Simulation summary

Crystal, Case, Method, Remark, "IIR per cell (in-plane, x + y) [km/mol]"
"hydroxylated α-cristobalite SiO2(101) (single silanols, 4.9 OH/nm²)", "band of the O-C stretch of CH3 bonded to O (mixed with the Hf-O stretch of O bonded to C and Hf; the highest in wavenumber of 3 such; one mode per cell) at the reacting site before the step O-Hf(OMe)3* + H2S → O-Hf(OMe)2(SH)* + MeOH (earlier: Hf(OMe)4 monomer binds at O-H and loses OMe as MeOH), in-plane cell area of 1.6 nm²", DFT-PBEsol, "not checked against measurements; rough, from few k-points", 160